Simulation summary

Ba2AgAuIn (Pmmm); SCAN+rVV10; theoretical VBM–CBM gap 0.00 eV
HgBa5 (C2/m); HSE06; V/N 56.2 Å3/atom